Calculated properties

Calculations on the neutral Te vacancy (VTe) in a sheet of Bi$_2$Te$_2$S (simulation box of 35 atoms) with HSEsol yield an E$_{vac}$ − E$_{VBM}$ of 5.60 eV.
Calculations on a tetragonal Y$_2$Sc$_3$N$_5$(110) slab [I4/mmm] (film thickness 7.0 Å) with PBEsol yield an E$_{vac}$ − E$_{VBM}$ of 3.25 eV.
With PBE, we obtain for a wurtzite aluminum phosphide(10$\bar{1}$0) slab [P6$_3$mc] (film thickness 16.8 Å) an E$_{vac}$ − E$_{VBM}$ of 5.68 eV.
With PBE+rVV10L, we obtain for an orthorhombic Sn$_2$SiGe$_3$(100) slab [Imm2] (H-terminated 8.3 Å slab) an E$_{vac}$ − E$_{VBM}$ of 4.41 eV.
With PBEsol, we obtain for a sheet of Mo2WS3Te3 (remark: doubtful) an E$_{vac}$ − E$_{VBM}$ of 5.83 eV.
Calculations on a trigonal ordered AlP$_{0.5}$As$_{0.5}$(11$\bar{2}$0) slab [P3m1] (film thickness 5.9 Å) with PBE yield an E$_{vac}$ − E$_{VBM}$ of 5.56 eV.
With PBE, we obtain for a monoclinic ordered Ga$_{0.75}$Al$_{0.25}$N(010) slab [Cm] (film thickness 4.7 Å) an E$_{vac}$ − E$_{VBM}$ of 5.46 eV.
With HSE06, we obtain for neutral Ge on the Sn site (GeSn) (next to 3 S and 3 Se) in a sheet of Sn$_2$GeS$_2$Se$_4$ (simulation box of 27 atoms) (remark: doubtful) an E$_{vac}$ − E$_{VBM}$ of 6.25 eV.
Calculations on a tetragonal Pb$_3$Se$_2$Te(110) slab [I4/mmm] (film thickness 9.3 Å) with PBE0@PBE yield an E$_{vac}$ − E$_{VBM}$ of 4.95 eV.
Calculations on a rhombohedral MgHgSeTe(11$\bar{2}$0) slab [R3m] (film thickness 11.1 Å) with PBEsol yield an E$_{vac}$ − E$_{VBM}$ of 5.38 eV.
Calculations on the (001) surface of GeSi3 [P2/m] (13.4 Å film, hydrogen-capped) with PBE0@PBE yield an E$_{vac}$ − E$_{VBM}$ of 5.10 eV.
Calculations on a freestanding sheet of monoclinic aluminum monoselenide [C2/m] (layer count 2) with PBE0@PBE yield an E$_{vac}$ − E$_{VBM}$ of 5.75 eV.
With PBE+D3(BJ), we obtain for an orthorhombic KC(100) slab [Immm] (film thickness 7.0 Å) an E$_{vac}$ − E$_{VBM}$ of 3.83 eV.
With PBE+D3(BJ), we obtain for a freestanding sheet of trigonal ordered GaSe$_{0.5}$S$_{0.5}$ [P$\bar{3}$m1] (layer count 2) an E$_{vac}$ − E$_{VBM}$ of 5.80 eV.
With r2SCAN, we obtain for a freestanding sheet of monoclinic WMoSe$_2$Te$_2$ [Cm] (layer number N = 1) an E$_{vac}$ − E$_{VBM}$ of 5.05 eV.
Calculations on a trigonal CdHgSTe(11$\bar{2}$0) slab [P3m1] (film thickness 8.7 Å) with LDA yield an E$_{vac}$ − E$_{VBM}$ of 5.63 eV.
Calculations on the (10-10) surface of MgS [P63mc] (3.5 Å film) with PBEsol yield an E$_{vac}$ − E$_{VBM}$ of 4.76 eV.
With HSE06@PBE, we obtain for a rhombohedral ordered KCl$_{0.5}$I$_{0.5}$(11$\bar{2}$0) slab [R$\bar{3}$m] (film thickness 4.5 Å) an E$_{vac}$ − E$_{VBM}$ of 6.28 eV.
Calculations on the (11-20) surface of GaAl4P5 [R3m] (3.9 Å film) with SCAN yield an E$_{vac}$ − E$_{VBM}$ of 6.23 eV.
With PBEsol, we obtain for a rhombohedral B$_2$NP(11$\bar{2}$0) slab [R3m] (film thickness 5.8 Å) an E$_{vac}$ − E$_{VBM}$ of 5.36 eV.
With HSEsol, we obtain for a freestanding sheet of chromium(III) chloride an E$_{vac}$ − E$_{VBM}$ of 8.34 eV.
Calculations on a trigonal ordered Sc$_{0.5}$Ga$_{0.5}$N(11$\bar{2}$0) slab [P3m1] (film thickness 5.0 Å) with LDA yield an E$_{vac}$ − E$_{VBM}$ of 4.75 eV.
With LDA, we obtain for the (110) surface of Ge [I4/mmm] (12.2 Å film, hydrogen-capped) an E$_{vac}$ − E$_{VBM}$ of 4.53 eV.
Calculations on the (101) surface of TlInSe2 [I4/mcm] (7.6 Å film) with LDA yield an E$_{vac}$ − E$_{VBM}$ of 5.06 eV.